r2SCAN+rVV10 run on isolated Al adatom at an Zn-alloyed A-type step edge on Al(111) (Zn in alternate edge sites) (remark: the adatom is metastable, as it's lower once it enters or rearranges the surface; the added element's arrangement is assumed) finished: nearest-neighbor Zn distance at the step foot = 2.63 Å, absolute Hirshfeld spin magnetic moment at the base of the step = 0.00 Bohr magnetons
r2SCAN+rVV10 run on a single In adatom on Zn(0001) finished: nearest-neighbour distance to Zn at the saddle point for the most facile hop = 2.85 Å, z_TS − z_top(clean) for the lowest-barrier hop = 2.35 Å, q_Bader at the saddle point of the easiest hop = 0.29 e, Hirshfeld spin moment (absolute value) of the diffusing adatom at the top of the lowest hopping barrier = 0.00 Bohr magnetons